PBEsol+D3(BJ) gives Ca2AgAu3Ge2S4Se4 in P2 (remark: doubtful: it includes the strain energy of another functional's geometry) an energy of mixing ΔE_mix (reference states: CaAu2GeS2Se2 and CaAg2GeS2Se2, both in space group C2) of 7.672 meV per atom.